First-principles data

With PBEsol+DMFT at 600 K, we obtain for Y2CoN3 (space group No. 71) (double counting: following, kelvin: 600) a proportion of states on the magnetic ions at the poorer edge of the DMFT band gap, defined as 0 if the gap is absent or set by a broad band of 0.0 %.
With PBEsol+DMFT at 600 K, we obtain for MnS2O7 (space group C2) (double counting: following, kelvin: 600) a proportion of states on the magnetic ions at the poorer edge of the DMFT band gap, defined as 0 if the gap is absent or set by a broad band of 3 % and a mean long-time local moment on manganese in dynamical mean-field theory of 4.9 Bohr magnetons.
With PBEsol+DMFT at 600 K, we obtain for MnOs (space group Pnma) (double counting: following, kelvin: 600) a proportion of states on the magnetic ions at the poorer edge of the DMFT band gap, defined as 0 if the gap is absent or set by a broad band of 0.0 %.
Calculations on BaNi2Pb (space group P4mm) (double counting: fixed, kelvin: 600) with PBEsol+DMFT at 600 K with a fixed double counting yield a proportion of states on the magnetic ions at the poorer edge of the DMFT band gap, defined as 0 if the gap is absent or set by a broad band of 0.0 %.
Calculations on Mn2Co4GaAs (space group No. 123) (double counting: fixed, kelvin: 600) with PBEsol+DMFT at 600 K with a fixed double counting yield a proportion of states on the magnetic ions at the poorer edge of the DMFT band gap, defined as 0 if the gap is absent or set by a broad band of 0.0 %.
With PBEsol+DMFT at 600 K with a fixed double counting, we obtain for Mn4Rh5As (space group P4/m) (double counting: fixed, kelvin: 600) a proportion of states on the magnetic ions at the poorer edge of the DMFT band gap, defined as 0 if the gap is absent or set by a broad band of 0.0 % and a mean long-time local moment on manganese in dynamical mean-field theory of 3.9 Bohr magnetons.
Calculations on Sm2MnVO6 (space group No. 14) (double counting: following, kelvin: 1200) with PBEsol+DMFT at 1200 K (remark: 4f levels left out) yield a proportion of states on the magnetic ions at the poorer edge of the DMFT band gap, defined as 0 if the gap is absent or set by a broad band of 78 %.
With PBEsol+DMFT at 600 K, we obtain for CsMg2Mn2As3 (space group P4mm) (double counting: following, kelvin: 600) a proportion of states on the magnetic ions at the poorer edge of the DMFT band gap, defined as 0 if the gap is absent or set by a broad band of 10 %.
With PBEsol+DMFT at 600 K with a fixed double counting, we obtain for CoSeS (space group No. 198) a proportion of states on the magnetic ions at the poorer edge of the DMFT band gap, defined as 0 if the gap is absent or set by a broad band of 0.0 % and a mean long-time local moment on cobalt in dynamical mean-field theory of 0.8 Bohr magnetons.
With PBEsol+DMFT at 600 K with a fixed double counting, we obtain for MnGeTe3 (space group No. 148) (double counting: fixed, kelvin: 600) a proportion of states on the magnetic ions at the poorer edge of the DMFT band gap, defined as 0 if the gap is absent or set by a broad band of 0.0 %.
With PBEsol+DMFT at 600 K, we obtain for Na2YCo3O8 (space group No. 166) (double counting: following, kelvin: 600) a proportion of states on the magnetic ions at the poorer edge of the DMFT band gap, defined as 0 if the gap is absent or set by a broad band of 0.0 %.
With PBEsol+DMFT at 600 K with a fixed double counting, we obtain for Cs2Ti3Te6 (space group No. 162) (double counting: fixed, kelvin: 600) a proportion of states on the magnetic ions at the poorer edge of the DMFT band gap, defined as 0 if the gap is absent or set by a broad band of 0.0 %.